InGa₂BAsP₃ (space group Cm); DFT (PBEsol); calculated VBM–CBM gap: 0.20 eV
MgCu4Te2Se3 (space group P1); PET-OMat-S (machine-learned potential); volume per atom: 23.8 A^3/atom